DFT results

The (11-20) facet of rhombohedral Pb4Se4SnTe (R-3m) (8.7-Å-thick slab) was studied in PET-MAD-S 1.6 (machine-learned potential), where its E_surf equals 0.25 J/m2.

The (100) facet of tetragonal Si2TiZr2 (P4/mbm) (10.2-Å-thick slab) was studied in GAM (remark: doubtful: it includes the strain energy of another functional's geometry), where its E_surf equals 2.78 J/m2.

The (110) facet of tetragonal CuTi3 (P4/mmm) (8.1-Å-thick slab) was studied in LDA (remark: doubtful: it includes the strain energy of another functional's geometry), where its E_surf equals 2.13 J/m2.

Within HSE06, the (110) facet of tetragonal Al5Ni2RuTi2 (P4/mmm) (4.1-Å-thick slab) (remark: doubtful: it includes the strain energy of another functional's geometry) is found to have an E_surf of 1.86 J/m2.

The (010) surface of NbVC (C2/m) (7.5 Å film) was studied in PBEsol, where its E_surf equals 3.23 J/m2.

The (11-20) facet of rhombohedral Au3CuMg4 (R-3m) (4.6-Å-thick slab) was studied in PBEsol, where its E_surf equals 0.97 J/m2.

The (10-10) facet of rhombohedral RhRu5 (R32) (6.7-Å-thick slab) was studied in vdW-DF-C09 (remark: doubtful: it includes the strain energy of another functional's geometry), where its E_surf equals 3.99 J/m2.

The (100) facet of tetragonal AlGaHf (P4/nmm) (3.8-Å-thick slab) was studied in PBEsol, where its E_surf equals 1.77 J/m2.

The (11-20) facet of trigonal LaPdPt2Si2 (P-3m1) (10.5-Å-thick slab) was studied in HSE06 (remark: doubtful: it includes the strain energy of another functional's geometry), where its E_surf equals 1.48 J/m2.

The (110) facet of monoclinic Ge3LaPt (P2/m) (12.0-Å-thick slab) was studied in OFR2 (remark: doubtful: it includes the strain energy of another functional's geometry), where its E_surf equals 0.94 J/m2.

The (110) facet of tetragonal FeNi5 (P4/mmm) (3.5-Å-thick slab) was studied in HSE06 (remark: doubtful: it includes the strain energy of another functional's geometry), where its E_surf equals 1.65 J/m2.

Within PBEsol, the (110) surface of CoCu2Al2 (I4mm) (8.4 Å film) is found to have an E_surf of 1.54 J/m2.

Within SevenNet-0 (machine-learned potential), the (100) facet of orthorhombic O4TiV (Pmma) (3.8-Å-thick slab) is found to have an E_surf of 0.45 J/m2.

The (110) facet of double perovskite Ba2CaO6W (Fm-3m) (11.8-Å-thick slab) was studied in r2SCAN+rVV10, where its E_surf equals 1.25 J/m2.

The (11-20) facet of hexagonal Co7Fe (P-6m2) (6.1-Å-thick slab) was studied in EAM (force field), where its E_surf equals 2.23 J/m2.

Within SevenNet-l3i5 (machine-learned potential), the (110) facet of tetragonal Mg3Pd2Pt (P4/mmm) (12.7-Å-thick slab) is found to have an E_surf of 0.98 J/m2.